Calculated properties

With r2SCAN, we obtain for ordered In₀.₅Ga₀.₅N (No. 156) (+0.75% (0001) biaxial strain) a volume of 13.6 Å³ per atom.
With PBEsol, we obtain for SnSrTi2O6 (Fm-3m) a density of 5.576 g/cm³, a mean distance to the nearest neighbour of 2.111 Å, a lattice constant a of 7.798 Å and a mean distance from the Sn site to its 12 nearest neighbours of 2.757 Å.
With PBE, we obtain for a sheet of SnSb2Se2Te2 (+3.2% uniaxial strain along a shortest lattice vector) (remark: doubtful) an electron affinity of 4.60 eV.
With r2SCAN+rVV10, we obtain for Se₂Te₂TiW (No. 156) a density of states within about 0.2 eV of the Fermi level of 0.314 states/eV per atom.
Calculations on Ta3AlC2 (P63/mmc) (+2% uniaxial strain along [0001]) with PBEsol yield a density of states within about 0.4 eV of the Fermi level of 0.187 states/eV per atom, an energy relative to the unstrained cell of 4.872 meV/atom and a uniaxial stress, positive in tension of 6.470 GPa.
With r2SCAN, we obtain for O₅VW (No. 31) a lattice constant a of 3.799 Å, a lattice constant b of 3.913 Å, a lattice constant c of 12.14 Å, a density of 5.791 g/cm³, a mean distance to the nearest neighbour of 1.785 Å and a shortest distance from W to its first shell of neighbours of 1.759 Å.
With MACE-MPA-0 (machine-learned potential), we obtain for AlGa₂P₃ (No. 119) (+1.5% (001) biaxial strain) (remark: without LO-TO splitting) a highest zone-center phonon of 417 cm⁻¹.
With PBEsol, we obtain for MgIn3 (Pm-3m) a volume of 23.8 Å³ per atom.
With GW (G₀W₀@PBE), we obtain for AgCl₂Cu (No. 115) a theoretical band gap of 1.23 eV.
With AM05, we obtain for BCl₂O₃RbZn₂ (No. 155) an electron effective mass of 0.49 electron masses.
Calculations on Ni3Al4 (C2/m) (-0.5% uniaxial strain along [010]) with PBEsol yield a lattice constant a of 11.30 Å, a lattice constant b of 3.821 Å, a lattice constant c of 4.761 Å, a density of 4.813 g/cm³, a mean distance to the nearest neighbour of 2.391 Å and a shortest distance from Al to its first shell of neighbours of 2.375 Å.
Calculations on nickel with PBE yield a magnetic moment of 0.63 μB per atom. As measured, it has a saturation moment per atom of 0.6 μB (fcc).